DFT results

Compound; Space group; System; Method; Remark; Result
monoclinic ZnAs₂; -; Te substituting for As, Wyckoff position 4e at (0.39, 0.58, 0.72); r2SCAN with HSE06 band edges; -; "no. of unpaired e⁻ (charge +1) 0.00; no. of unpaired e⁻ (charge 0) 1; no. of unpaired e⁻ (charge -1) 0.00"
Au2(Se2O5)(SeO3)2; C2/c; Cl on O's site, site 8f at 0.13 0.05 0.75; r2SCAN with HSE06 band edges; further charges may be stable; "no. of unpaired e⁻ (charge +1) 0.00; no. of unpaired e⁻ (charge 0) 1"
Cu₂InGaO₄; No. 164; Cu vacancy defect; r2SCAN with HSE06 band edges; -; "no. of unpaired e⁻ (charge 0) 1; no. of unpaired e⁻ (charge -1) 0.00"
MgGa4O7; C2/c; N on O's site, site 8f at 0.2 0.44 0.06; r2SCAN with HSE06 band edges; further charges may be stable; "no. of unpaired e⁻ (charge 0) 1; no. of unpaired e⁻ (charge -1) 0.00"
ε-Ag₂V₄O₁₁; -; C substituting for O, Wyck. 4i, x/a = 0.32, y/b = 0, z/c = 0.36; r2SCAN with HSE06 band edges; further charges may be stable; "no. of unpaired e⁻ (charge +4) 0.00; no. of unpaired e⁻ (charge +3) 1"
CaMgP₂O₇; No. 2; Mg vacancy defect; r2SCAN with HSE06 band edges; -; "no. of unpaired e⁻ (charge +2) 0.00; no. of unpaired e⁻ (charge +1) 1; no. of unpaired e⁻ (charge 0) 0.00; no. of unpaired e⁻ (charge -1) 1; no. of unpaired e⁻ (charge -2) 0.00"
La₂Si₂O₇; No. 12; Zr substituting for La; r2SCAN with HSE06 band edges; further charges may be stable; "no. of unpaired e⁻ (charge +1) 0.00; no. of unpaired e⁻ (charge 0) 1"
Ba₃Al₂F₁₂; No. 58; F vacancy defect, on the 4g position, fractional coordinates 0.04, 0.86, 0; r2SCAN with HSE06 band edges; -; "no. of unpaired e⁻ (charge +1) 0.00; no. of unpaired e⁻ (charge 0) 1; no. of unpaired e⁻ (charge -1) 0.00"
B2CS; I-42d; B vacancy; r2SCAN with HSE06 band edges; -; "no. of unpaired e⁻ (charge +1) 0.00; no. of unpaired e⁻ (charge 0) 1; no. of unpaired e⁻ (charge -1) 2"
Be₂SnGeP₄; No. 82; P vacancy defect; r2SCAN with HSE06 band edges; -; "no. of unpaired e⁻ (charge +1) 0.00; no. of unpaired e⁻ (charge 0) 1; no. of unpaired e⁻ (charge -1) 0.00"
kesterite Ag₂ZnGeSe₄; -; Ge vacancy defect; r2SCAN with HSE06 band edges; further charges may be stable; "no. of unpaired e⁻ (charge +2) 0.00; no. of unpaired e⁻ (charge +1) 1; no. of unpaired e⁻ (charge 0) 0.00; no. of unpaired e⁻ (charge -1) 1; no. of unpaired e⁻ (charge -2) 2"
krieselite (Al₂GeO₄F₂); -; Cl substituting for O, 4c position, (x, y, z) = (0.03, 0.25, 0.28); r2SCAN with HSE06 band edges; -; "no. of unpaired e⁻ (charge +1) 0.00; no. of unpaired e⁻ (charge 0) 1; no. of unpaired e⁻ (charge -1) 0.00"
BiB2O4F; P32; interstitial F; r2SCAN with HSE06 band edges; -; "no. of unpaired e⁻ (charge +1) 0.00; no. of unpaired e⁻ (charge 0) 1; no. of unpaired e⁻ (charge -1) 0.00"
orthorhombic Sr₂Si; No. 62; Ni substituting for Sr, 4c position, (x, y, z) = (0.15, 0.25, 0.58); r2SCAN with HSE06 band edges; further charges may be stable; "no. of unpaired e⁻ (charge 0) 2; no. of unpaired e⁻ (charge -1) 1"
ZnAlON; No. 26; Zn vacancy defect; r2SCAN with HSE06 band edges; -; "no. of unpaired e⁻ (charge +3) 1; no. of unpaired e⁻ (charge +2) 0.00; no. of unpaired e⁻ (charge 0) 2; no. of unpaired e⁻ (charge -1) 1; no. of unpaired e⁻ (charge -2) 0.00"
chalcopyrite CuGaSe2; I-42d; interstitial Se; r2SCAN with HSE06 band edges; -; "no. of unpaired e⁻ (charge +1) 1; no. of unpaired e⁻ (charge 0) 0.00"